Calculated properties

crystal  symmetry  system  method  remark  result
Pd4Ge  Cmmm  neutral Pd vacancy (next to 2 Ge and 9 Pd), 30-atom cell, Ge-rich  HSE06  doubtful: it includes the strain energy of another functional's geometry  energy of formation 0.9 eV
ZrSSe  Pnma  -  HSE06  -  cell length a 9.768 Å; b-axis lattice constant 3.916 Å; c-axis length 6.772 Å; ρ 5.186 g/cm³; mean NN distance 2.637 Å; minimum distance between any two atoms 2.635 Å
U<sub>2</sub>SbN<sub>2</sub>  I4/mmm  -  PBEsol  -  density of states within about 0.2 eV of the Fermi energy 1.602 states/eV per atom; spin polarisation of the electronic states near the Fermi level 98.06 %; largest local spin magnetic moment μ<sub>spin</sub> 1.166 μB
CoGe<sub>2</sub>  I4/mcm  -  PET-OMat-S (machine-learned potential)  -  mean atomic volume 14 Å³/atom
Sb6SSe3Te5  Cm  sheet, 1 layer  LDA  doubtful: it includes the strain energy of another functional's geometry  ΔE<sub>f</sub> -0.1 eV/atom
ZrCuGaGe  P4/nmm  neutral Ge vacancy, 32-atom cell, from the pure elements  PBEsol  -  energy of formation 2.8 eV
Cu<sub>2</sub>PtCo  I4/mmm  (100) facet, 7.3 Å film  r2SCAN  -  theoretical VBM–CBM gap 0.0 eV
NbScO<sub>4</sub>  Cmcm  -  MACE-MPA-0 (machine-learned potential)  -  K<sub>0</sub> 70 GPa